Computed values

loss of one O atom from adsorbed HCOO to the Ir(111) surface, leaving HCO* and O* by rev-vdW-DF2 (remark: this method missed its lab check) → activation barrier relative to the adsorbed reactant 1.42 eV